Calculated properties

rev-vdW-DF2 gives N2(ads) on clean Ta(110) (coverage 0.81 × 10¹⁴ cm⁻², molecular state) a d_min(N_ads-Ta_surf) of 2.07 Å.